vdW-DF2 predicts that a freestanding sheet of cadmium(II) chloride (in-plane ε$_{xx}$ = ε$_{yy}$ = +2%) has an electron affinity of 5.00 eV.

DFT (PBE) gives a freestanding sheet of tin(II) selenide an electron affinity of 3.40 eV.